Computed values

r2SCAN run on cubic CuBe (Pm-3m), under uniaxial tension along [110], all other stress components relaxed (remark: past the first instability in r2SCAN) finished: distance between the Cu-Be neighbours that the load stretches most (at 7.5% tensile strain) = 2.401 Å, distance between the Cu-Be neighbours that the load stretches most (at 10% tensile strain) = 2.435 Å, distance between the Cu-Be neighbours that the load stretches most (at 12.5% tensile strain) = 2.471 Å, distance between the Cu-Be neighbours that the load stretches most (at 15% tensile strain) = 2.507 Å, distance between the Cu-Be neighbours that the load stretches most (at 17.5% tensile strain) = 2.546 Å, distance between the Cu-Be neighbours that the load stretches most (at 20% tensile strain) = 2.585 Å